We ran r2SCAN on the (100) surface of pyrite FeS2 (Pa-3) (no spin) and found that its ionization potential is 5.22 eV.
When inverse spinel nickel gallium oxide (0 0 1) (Imma, #74) is calculated with r2SCAN+U, the ionization potential is 8.09 eV.
When the (100) surface of CaSiN2 (Pna21) is calculated with r2SCAN, the ionization potential is 3.46 eV.
We ran r2SCAN+D4 on the (0001) surface of Li4Au2Te3 (P-3m1) and found that its ionization potential is 4.99 eV.
We ran r2SCAN+rVV10 on Y$_{2}$Sn$_{2}$O$_{5}$S$_{2}$ (0 0 1) (I4/mmm, #139) and found that its ionization potential is 6.83 eV.
We ran r2SCAN on BaZn$_{2}$N$_{2}$ (0 0 1) (I4$_{1}$/amd, #141) and found that its ionization potential is 3.38 eV.
When the (11-20) surface of CaGa3N3 (R3m) is calculated with r2SCAN, the ionization potential is 3.97 eV.
When the (110) surface of ZnGeN2 (I-42d) is calculated with r2SCAN, the ionization potential is 6.02 eV.